When the CaAuSi (11-22) surface (P-6m2, hexagonal) is calculated with r²SCAN, the surface energy per unit area is 0.87 J m⁻².

When the LaPt3B (1 1 0) surface (P4mm, tetragonal) is calculated with r²SCAN+rVV10, the surface energy per unit area is 1.79 J m⁻².